Computed values

isolated slab with 6 metal-atom layers built from bulk P21/c ZrO₂ in the (1̄11) orientation, bare, doped with 1 Ta for Zr and 1 N for O per 44 Å² cell, dopants in the middle layers by one-shot HSE06 on r2SCAN+rVV10 orbitals and geometries (remark: not checked against measurements) => solution energy, taking up monoclinic TaON and giving off monoclinic ZrO₂ 0.524 eV per Ta